According to DFT (PBEsol), ZrSnS4 [P-4m2] has a formation energy of -0.8 eV/atom.
According to r2SCAN+D3(BJ), the cadmium tin oxide CdSn5O6 [P4mm] (remark: doubtful: it includes the strain energy of another functional's geometry) has a formation energy of -1.3 eV/atom.
According to DFT-LDA, Co2Pd2SiGe [P-6m2] (remark: not the ground state; doubtful: it includes the strain energy of another functional's geometry) has a formation energy of -0.2 eV/atom.
According to PBE+D3, fluorite-type SiO2 [Fm-3m] (remark: doubtful: it includes the strain energy of another functional's geometry) has a formation energy of -1.6 eV/atom. In experiments on SiO2 (cristobalite), the formation enthalpy is -909.5 kJ/mol, or -3.142 eV/atom (298 K).
At the r2SCAN meta-GGA level, GeS [Fm-3m] (remark: doubtful: it includes the strain energy of another functional's geometry) shows a formation energy of -0.1 eV/atom. When GeS (orthorhombic, Pnma) is measured, the formation enthalpy is -69 kJ/mol.
According to DFT (PBE), ordered PbS0.25Se0.75 [Imma] (remark: doubtful: it includes the strain energy of another functional's geometry) has a formation energy of -0.6 eV/atom.
At the PBE+D3(BJ) level, ZrPtS2Se2 [P3m1] shows a formation energy of -0.9 eV/atom.
According to WC, GaAlAs2 [P4/mmm] has a formation energy of -0.1 eV/atom.
According to DFT (PBEsol), TeSiO4 [Cmmm] has a formation energy of -1.6 eV/atom.
According to r2SCAN meta-GGA, HgS [P63mc] (started as P63mc (form 2)) (remark: doubtful) has a formation energy of -0.2 eV/atom. In experiments on HgS (phase not stated), the formation enthalpy is -58.2 kJ/mol (298 K).
According to DFT (PBEsol), MnCoNi intermetallic [P3m1] has a formation energy of 0.1 eV/atom.
At the DFT (PBE) level, Ta3Si5 [Pmmm] shows a formation energy of -0.2 eV/atom.
According to rSCAN, the barium aluminum germanide BaAlGe [P-6m2] (remark: doubtful: it includes the strain energy of another functional's geometry) has a formation energy of -0.6 eV/atom.
According to DFT (PBE), In3PSb2 [Cmcm] (remark: doubtful: the cells may differ in a second way, such as a distortion that only some of them made, so their differences needn't come from the stated change) has a formation energy of 0.0 eV/atom.
According to PBE+U, K2CoTe2O6 [C2/m] has a formation energy of -1.6 eV/atom.
According to PBE+D4, beta-KP2BiSe6 has a formation energy of -0.4 eV/atom.